Simulation summary

Compound & Space group & Method & Closest Cu–Se contact distance [Å] & Closest Ga–Se contact distance [Å] & Closest Ag–Se contact distance [Å] \\
\hline
GaCu$_{2}$AgSe$_{4}$ & Pmn2$_{1}$ & r²SCAN & 2.38 & 2.42 & 2.58 \\